We ran rVV10 on a freestanding sheet of monoclinic Se4VZr in No. 10 (2 layers) and found that its mean nearest-neighbor separation is 2.593 Å, its distance between the outermost atomic planes is 9.396 Å and its avg. interlayer spacing is 6.130 Å. We ran PBEsol on a neutral Rb vacancy in Rb2KCu3As2 in R-3m (32-atom cell, from the pure elements) and found that its defect formation energy is 1.35 eV. We ran r2SCAN on orthorhombic HfRhSi in No. 62 and found that its average volume per atom is 15.6 Å^3/atom. We ran PBEsol on Ag substituting for In in Pd7In in Fm-3m (1 in 4) and found that its near-Fermi-level density of states (DOS, window half-width ≈ 0.4 eV) is 1.220 states/eV per atom. When a (010) film of CdNiF4 (about 10 Å thick ({110} on the underlying tetragonal axes), with Br for the outermost F) is calculated with r2SCAN, the maximum atom-resolved spin moment is 1.757 μ_B. When Cu_Cd in cubic CdMg3Se4 in No. 215 (1 in 8) is calculated with BLYP (remark: doubtful: it includes the strain energy of another functional's geometry), the energy of substitution is 2.10 eV. We ran WC on Li_Si in FeSi-type RuSi in No. 198 (1 in 16) (remark: doubtful: it includes the strain energy of another functional's geometry) and found that its energy of substitution is 1.59 eV. We ran MACE-MPA-0 (machine-learned potential) on Ta3VCo2 in Fmm2 and found that its bulk modulus is 213 GPa.